{"compound": "an As dangling bond (backed by two Ga and one In) with added H near the interface of Al2O3 on In0.5Ga0.5As(110)", "system": "1.0 Å into the In0.5Ga0.5As from interface 2, the lower (110) face of In0.5Ga0.5As against Al2O3", "method": "r²SCAN", "remark": "one site in one model; one charge is only metastable; a lower structure may be missing; the same calculation in HSE06 missed its lab check", "defect transition level (0/-1) above E_V of In0.5Ga0.5As [eV]": 1.14}